1. ordered BeSnAs0.5P1.5 [C2]: r2SCAN+rVV10 phononic thermal conductivity κph parallel to the crystallographic a axis at 300 K from the BTE at the r2SCAN level 27.24 W/(m K), b-axis lattice thermal conductivity at 300 K from the Boltzmann transport equation with r2SCAN 27.66 W/(m K), c-axis phonon thermal conductivity κph at T = 300 K (Boltzmann transport equation, r²SCAN meta-GGA) 29.29 W/(m K), Λ at κ_cum/κL = 0.5 (r2SCAN phonon BTE, 300 K) 416.5 nm, isotopically pure average lattice thermal conductivity at 300 K (r2SCAN, BTE) 31.19 W/(m K), 4-phonon to total scattering rate ratio for heat-carrying modes (phonon BTE, r2SCAN, 300 K) 5.7 %
2. VNbP [Pnma]: r2SCAN, with independent particles 193 nm k value of the film 2.14, film n at 193 nm 2.32
3. cadmium sulphide (CdS) [P63mc], (11-20) surface plane: r²SCAN specific surface energy 0.46 J/m2
4. CdHfO3 [R-3], temperature: 300: Boltzmann equation in r2SCAN isotropic average of the lattice thermal conductivity tensor at 300 K (Boltzmann transport, r2SCAN meta-GGA) 6.98 W/(m K), lattice thermal conductivity along the least conductive direction at 300 K (r2SCAN) 5.81 W/(m K), κL,max/κL,min at 300 K (r2SCAN, BTE) 1.30, mean relative phonon linewidth at 300 K (BTE, r2SCAN) 2.31 %, relative coherence contribution to the lattice thermal conductivity at 300 K (BTE, r2SCAN) 3.95 %
5. CaBeO2 [P3121]: r²SCAN computed bandgap 5.87 eV
6. Hg8In [I4/mmm], (310) surface: r2SCAN+rVV10 (remark: perhaps lowered by a distortion) specific surface energy 0.49 J/m2
7. Sc6CN2 [C2/m]: r²SCAN λ⟨ω²⟩ (r2SCAN) 372 meV², logarithmically averaged phonon energy ħω_log 33.3 meV
8. Pr3PbTe2 [Immm]: r2SCAN+rVV10 (remark: 4f moments left out) net magnetization 0.00 Bohr magnetons per atom
9. Ca2V2O7 [P-1]: r²SCAN electronic dielectric constant 3.78, frequency of the lowest-lying optic mode at the zone centre 63 cm⁻¹, max. Gamma-point phonon frequency (incl. LO/TO splitting) 992 cm⁻¹
10. Co4Tc3Si (114) surface [I4/mmm]: r²SCAN specific surface energy 2.29 J/m2
11. stannite GaZn2CuSe4, temperature: 300: HSE06 HSE06 BTE lattice thermal conductivity κL in the best-conducting direction at 300 K 9.26 W/(m K), direction-averaged LTC in the isotopically pure limit at 300 K (phonon BTE at the HSE06 level) 8.63 W/(m K), four-phonon scattering rate normalized to the total rate for heat-carrying phonons at 300 K (BTE at the HSE06 level) 12.9 %, mean free path above which phonons carry half of the heat at 300 K (Boltzmann transport, HSE06) 133.6 nm, a-axis lattice thermal conductivity at 300 K (BTE, HSE06) 8.12 W/(m K), BTE-calculated LTC along the b axis at 300 K using HSE06 8.12 W/(m K)
12. ordered Mg0.75Zn0.25S [P-43m]: r²SCAN electron band mass 0.27 m0
13. AgAsO2 (001) surface [Pbca]: r²SCAN specific surface energy 0.03 J/m2
14. GaCdAgTe3 [I-42d]: r2SCAN+rVV10 mass density 5.90 g/cm³, formation energy with respect to competing phases 10 meV/atom, cohesive energy per atom 2.87 eV per atom
15. Ti2YO5 [Pmn21]: r2SCAN+U mass density 4.30 g/cm³, formation energy with respect to competing phases 71 meV/atom
16. Zn2SiSe4 [I-4]: DD-r2SCANH with spin-orbit coupling DD-r²SCANH direct–fundamental gap difference Eg,dir − Eg 0.00 eV
17. CuDyBaTe3 (130) surface [Cmcm]: r2SCAN+rVV10 specific surface energy 0.49 J/m2
18. Hf5O2N5 (101) surface [C2/m]: r²SCAN specific surface energy 1.49 J/m2
19. InAlN2 [P3m1]: r²SCAN net magnetization 0.00 Bohr magnetons per atom
20. hafnium lead carbide MAX phase: r2SCAN+rVV10 incompressibility 140 GPa
21. Zn3Fe13 (011) surface [Amm2]: r²SCAN specific surface energy 1.86 J/m2
22. Tm5Sb2 [Cmcm]: r2SCAN+rVV10 (remark: 4f moments left out; the magnetic order is undecided) largest atom-resolved magnetic moment 0.16 μ_B, spontaneous magnetization 0.01 T, magnitude of the spin polarization at the Fermi level 6 %, magnetic energy difference ΔE = E_other − EFM (lowest-energy other order) 0.0 meV per magnetic atom
23. NaVHAs2O8 [Pc]: r2SCAN+U r2SCAN+U BTE phonon MFP at 50% thermal conductivity accumulation at 300 K 13.9 nm, four-phonon scattering fraction for heat-carrying modes at 300 K from the Boltzmann transport equation with r2SCAN+U 16.0 %
24. Er2O2Te (310) surface [C2/c]: r²SCAN specific surface energy 0.85 J/m2